First-principles data

[DFT-r2SCAN] rhombohedral Ba₂SrB₂O₆ (R-3m): calculated density = 4.823 g cm⁻³, average nearest-neighbor distance = 1.748 Å, lattice parameter a = 5.522 Å, c = 18.77 Å, mean bond length between the Sr site and its 6 nearest neighbours = 2.467 Å
[DFT-r2SCAN] TaTi3CN (Imm2): calculated density = 7.350 g cm⁻³, average nearest-neighbor distance = 2.072 Å, lattice parameter a = 4.175 Å, length of lattice vector b = 4.260 Å, c = 8.905 Å, mean bond length between the Ti site and its 3 nearest neighbours = 2.096 Å
[DFT-r2SCAN] rhombohedral InGeSb₂ (R-3m): calculated density = 6.848 g cm⁻³, average nearest-neighbor distance = 2.932 Å, lattice parameter a = 4.147 Å, c = 21.05 Å, mean bond length between the Ge site and its 6 nearest neighbours = 2.894 Å
[DFT-PBEsol] monoclinic SnGeHgO₂Cl₂ (Cm): calculated density = 5.827 g cm⁻³, angle between the a and c axes of the conventional cell = 128.1 °
[DFT-r2SCAN] orthorhombic Cs₂TaOBr₃Cl₂ (Fmm2): calculated density = 4.285 g cm⁻³, average nearest-neighbor distance = 2.624 Å, lattice parameter a = 10.30 Å, length of lattice vector b = 10.46 Å, c = 11.13 Å, average Cl nearest-neighbor distance = 2.405 Å
[DFT-r2SCAN] LuScAl2O6 (R3): calculated density = 6.184 g cm⁻³, average nearest-neighbor distance = 1.924 Å, lattice parameter a = 5.143 Å, c = 13.01 Å, average distance between Sc and its 6 nearest neighbours = 2.145 Å, average distance between Al and its 6 nearest neighbours = 1.911 Å
[DFT-HSE06] triclinic NaTe (P-1): calculated density = 3.517 g cm⁻³, average nearest-neighbor distance = 2.981 Å, lattice parameter a = 5.275 Å, length of lattice vector b = 5.468 Å, c = 6.124 Å, mean first-shell distance ⟨R⟩ for the Te site = 2.832 Å
[DFT-r2SCAN] monoclinic CaPt₃ZnAl (P2/m): calculated density = 11.31 g cm⁻³, average nearest-neighbor distance = 2.635 Å, lattice parameter a = 5.297 Å, length of lattice vector b = 4.234 Å, c = 5.308 Å, angle between the a and c axes of the conventional cell = 117.7 °
[DFT-r2SCAN] Ti7AlN2 (Fm-3m): calculated density = 4.572 g cm⁻³, average nearest-neighbor distance = 2.240 Å, lattice parameter a = 8.275 Å, mean bond length between the Al site and its 12 nearest neighbours = 2.926 Å
[r2SCAN+rVV10] trigonal Ta₂Nb₂S₇Se (P3m1): calculated density = 5.937 g cm⁻³, average nearest-neighbor distance = 2.482 Å, lattice parameter a = 3.387 Å, c = 23.96 Å, mean bond length between the Nb site and its 6 nearest neighbours = 2.479 Å
[DFT-r2SCAN] LiInSe2 (P-4m2): calculated density = 4.454 g cm⁻³, average nearest-neighbor distance = 2.551 Å, lattice parameter a = 4.151 Å, c = 6.052 Å, mean bond length between the In site and its 4 nearest neighbours = 2.604 Å [experimental value: LiInSe2 (orthorhombic, Pna21): density = 4.47 g/cm³]
[DFT-r2SCAN] monoclinic Y₂Cu₃Ga (Cm): calculated density = 6.646 g cm⁻³, average nearest-neighbor distance = 2.628 Å, lattice parameter a = 9.881 Å, length of lattice vector b = 4.292 Å, c = 6.960 Å, angle between the a and c axes of the conventional cell = 132.1 °
[DFT-r2SCAN] tetragonal CaPdZn₆ (P4/mmm): calculated density = 6.207 g cm⁻³, average nearest-neighbor distance = 2.597 Å, lattice parameter a = 4.243 Å, c = 8.006 Å, mean first-shell distance ⟨R⟩ for the Zn site = 2.716 Å
[DFT-HSE06] tetragonal SnPb₃O₄ (I4mm): calculated density = 7.940 g cm⁻³, average nearest-neighbor distance = 2.239 Å, lattice parameter a = 5.555 Å, c = 10.90 Å, mean bond length between the Sn site and its 4 nearest neighbours = 2.189 Å
[HSE06+D3] monoclinic InIBr₂ (Cm): calculated density = 4.625 g cm⁻³, average nearest-neighbor distance = 2.746 Å, lattice parameter a = 7.033 Å, length of lattice vector b = 12.02 Å, c = 7.191 Å, angle between the a and c axes of the conventional cell = 108.4 °
[DFT-r2SCAN] zircon-type scandium phosphate: calculated density = 3.686 g cm⁻³, average nearest-neighbor distance = 1.639 Å, lattice parameter a = 6.592 Å, c = 5.802 Å, average distance between P and its 4 nearest neighbours = 1.535 Å [experimental value: density = 3.71 g/cm³ (pretulite, calculated from X-ray cell), a = 6.589, c = 5.806 Å (pretulite)]
[DFT-r2SCAN] VW4 (R-3m): calculated density = 16.99 g cm⁻³, average nearest-neighbor distance = 2.698 Å, lattice parameter a = 4.432 Å, c = 13.55 Å, mean bond length between the W site and its 8 nearest neighbours = 2.713 Å
[DFT-r2SCAN] orthorhombic ordered LaSe₀.₅S₁.₅ (Imm2): calculated density = 4.597 g cm⁻³, average nearest-neighbor distance = 2.633 Å, lattice parameter a = 4.282 Å, length of lattice vector b = 13.68 Å, c = 5.588 Å, average Se nearest-neighbor distance = 2.252 Å
[DFT-r2SCAN] SrMgO2 (P3121): calculated density = 3.906 g cm⁻³, average nearest-neighbor distance = 2.070 Å, lattice parameter a = 5.693 Å, c = 6.540 Å, mean bond length between the Mg site and its 4 nearest neighbours = 1.951 Å
[DFT-r2SCAN] trigonal Ba₂CaS₃ (P-3m1): calculated density = 3.843 g cm⁻³, average nearest-neighbor distance = 3.061 Å, lattice parameter a = 4.363 Å, c = 10.77 Å, mean bond length between the S site and its 6 nearest neighbours = 3.096 Å
[DFT-PBEsol] LuRu2B2 (I4/mmm): calculated density = 9.777 g cm⁻³, average nearest-neighbor distance = 2.280 Å, lattice parameter a = 3.882 Å, c = 8.989 Å, mean bond length between the Lu site and its 18 nearest neighbours = 3.035 Å
[DFT-r2SCAN] In3GaAlAs2Sb3 (Cm): calculated density = 5.322 g cm⁻³, average nearest-neighbor distance = 2.611 Å, lattice parameter a = 14.58 Å, length of lattice vector b = 4.384 Å, c = 10.74 Å, angle between the a and c axes of the conventional cell = 119.6 °
[DFT-r2SCAN] orthorhombic HfNi₄Ga (Cmmm): calculated density = 10.40 g cm⁻³, average nearest-neighbor distance = 2.425 Å, lattice parameter a = 4.782 Å, length of lattice vector b = 8.093 Å, c = 3.985 Å, mean bond length between the Hf site and its 18 nearest neighbours = 2.971 Å
[DFT-r2SCAN] BeZn2S2Te (P3m1): calculated density = 4.435 g cm⁻³, average nearest-neighbor distance = 2.276 Å, lattice parameter a = 3.877 Å, c = 9.535 Å, mean bond length between the Be site and its 4 nearest neighbours = 2.256 Å
[DFT-HSE06] Ba3NAs (P63/mmc): calculated density = 5.437 g cm⁻³, average nearest-neighbor distance = 2.845 Å, lattice parameter a = 7.343 Å, c = 6.553 Å, mean bond length between the As site and its 12 nearest neighbours = 3.801 Å
[DFT-HSE06] monoclinic Ag₂ZnGeS₃Se (Cm): calculated density = 4.870 g cm⁻³, average nearest-neighbor distance = 2.349 Å, lattice parameter a = 7.746 Å, length of lattice vector b = 7.621 Å, c = 7.225 Å, angle between the a and c axes of the conventional cell = 122.3 °
[DFT-r2SCAN] Zn2SSe (Pmn21): calculated density = 4.759 g cm⁻³, average nearest-neighbor distance = 2.361 Å, lattice parameter a = 3.908 Å, length of lattice vector b = 7.825 Å, c = 5.518 Å, mean bond length between the Zn site and its 4 nearest neighbours = 2.394 Å
[DFT-r2SCAN] hexagonal Nb₂P₃ (P-6m2): calculated density = 5.440 g cm⁻³, average nearest-neighbor distance = 2.372 Å, lattice parameter a = 3.391 Å, c = 8.546 Å, mean bond length between the Nb site and its 6 nearest neighbours = 2.527 Å
[DFT-r2SCAN] rock-salt aluminum phosphide: calculated density = 2.994 g cm⁻³, average nearest-neighbor distance = 2.524 Å, lattice parameter a = 5.047 Å, minimum nearest-neighbour distance for Al = 2.524 Å [experimental value: AlP (zincblende, F-43m): density = 2.401 g/cm³]
[DFT-PBEsol] tetragonal LaTi₅Al₄ (P4/mmm): calculated density = 4.620 g cm⁻³, average nearest-neighbor distance = 2.794 Å, lattice parameter a = 3.320 Å, c = 15.85 Å, mean first-shell distance ⟨R⟩ for the Ti site = 2.753 Å
[r2SCAN+D3(BJ)] CO2 (R-3c): calculated density = 1.750 g cm⁻³, average nearest-neighbor distance = 1.160 Å, minimum first-shell coordination distance d_min of O = 1.160 Å, longest O–X distance (X = first-shell neighbor) = 1.160 Å [experimental value: CO2 (dry ice, Pa-3): density = 1560 kg/m³]
[DFT-r2SCAN] CuAuZnSiSe4 (I-4): calculated density = 6.193 g cm⁻³, average nearest-neighbor distance = 2.380 Å, lattice parameter a = 5.652 Å, c = 11.25 Å, mean bond length between the Si site and its 4 nearest neighbours = 2.312 Å